Computed values

Formula	Functional	Remark	Result
one Ga atom on a perfect, vacancy-free 1T-HfS<sub>2</sub> ML sheet (freestanding)	HSE06+rVV10 on r2SCAN+rVV10 geometries	not checked against measurements; may not be converged	barrier to cross the sheet from its landing position 4.31 eV
single Au atom on freestanding 1H-MoS<sub>2</sub> monolayer with two adjacent S vacancies in the top S layer	RPBE on r2SCAN+rVV10 geometries	not checked against measurements	penetration barrier from above, relative to the landing site 5.01 eV; ΔE‡ for upward passage through the sheet, relative to the landing site on the lower face 3.42 eV
one indium atom on an unsupported 1H-TaS<sub>2</sub> monolayer with a pair of sulfur vacancies stacked directly above one another in the two faces	r2SCAN+rVV10 on rev-vdW-DF2 geometries	not checked against measurements; assumes that the spin changes freely; noisy, as this method makes the sheet falsely magnetic	barrier to cross the sheet from its landing position 2.24 eV
lone Zn atom on free-standing graphene with a 4-vacancy cluster comprising one C site and its three adjacent sites	RPBE on r2SCAN+rVV10 geometries	not checked against measurements; a lower path may be missing	barrier to cross the sheet from its landing position 1.71 eV
one Cs atom on free-standing pristine monolayer 1H-NbS2	r2SCAN+rVV10 on rev-vdW-DF2 geometries	not checked against measurements; noisy, as this method makes the sheet falsely magnetic	barrier to cross the sheet from its landing position 14.78 eV
one Bi atom on free-standing monolayer 1T-ZrS2 with one S vacancy in the upper face	HSE06+rVV10 on r2SCAN+rVV10 geometries	not checked against measurements; may not be converged	penetration barrier from above, relative to the landing site 3.77 eV; ΔE‡ for upward passage through the sheet, relative to the landing site on the lower face 3.77 eV
single Ir atom on freestanding 1T-SnS<sub>2</sub> monolayer with two S vacancies at nearest sites on opposite faces	HSE06+rVV10 on r2SCAN+rVV10 geometries	not checked against measurements	barrier to cross the sheet from its landing position 2.54 eV
isolated Ti atom on free-standing monolayer 1H-MoS<sub>2</sub> with one Re-for-Mo substitution	rev-vdW-DF2 on r2SCAN+rVV10 geometries	not checked against measurements	barrier to cross the sheet from its landing position 1.58 eV
one Sn atom on free-standing monolayer 1T-ZrS2 with one S vacancy in the upper face	r2SCAN+rVV10	not checked against measurements; assumes that the spin changes freely	penetration barrier from above, relative to the landing site 3.48 eV; ΔE‡ for upward passage through the sheet, relative to the landing site on the lower face 2.56 eV
one Fe atom on free-standing graphene with a Stone-Wales defect	HSE06+rVV10 on r2SCAN+rVV10 geometries	not checked against measurements; assumes that the spin changes freely	barrier to cross the sheet from its landing position 4.10 eV
Cs (single atom) / free-standing pristine 1L GaS	HSE06+rVV10 on r2SCAN+rVV10 geometries	not checked against measurements	barrier to cross the sheet from its landing position 5.86 eV
one rhodium atom on an unsupported 1H-NbS<sub>2</sub> monolayer with a pair of sulfur vacancies stacked directly above one another in the two faces	RPBE on rev-vdW-DF2 geometries	not checked against measurements	barrier to cross the sheet from its landing position 1.76 eV
one Co atom on free-standing graphene with a single C vacancy, at 2% biaxial tension	r2SCAN+rVV10	not checked against measurements; leaving the opening costs more	barrier to cross the sheet from its landing position 2.05 eV
one Re atom on a free-standing trigonal-prismatic (1H) WS<sub>2</sub> monolayer missing one S atom from its upper face	r2SCAN+rVV10	not checked against measurements; from below, a trap on the path costs more to leave	penetration barrier from above, relative to the landing site 4.32 eV; ΔE‡ for upward passage through the sheet, relative to the landing site on the lower face 1.73 eV
lone Ag adatom on a suspended 1H-MoS<sub>2</sub> sheet, one layer thick, where the three S columns around one ring are vacant	HSE06+rVV10 on r2SCAN+rVV10 geometries	not checked against measurements; assumes that the spin changes freely	barrier to cross the sheet from its landing position 1.96 eV
one Ag atom on unsupported monolayer h-BN with one missing B atom	RPBE on r2SCAN+rVV10 geometries	not checked against measurements; assumes that the spin changes freely; leaving the opening costs more	barrier to cross the sheet from its landing position 1.29 eV